Simulation summary

| crystal | symmetry | functional | density of electronic states g(E) within roughly 0.2 eV on either side of the Fermi level [states/eV per atom] |
|---|---|---|---|
| YCu2AlGa | I4mm | vdW-DF2 | 0.550 |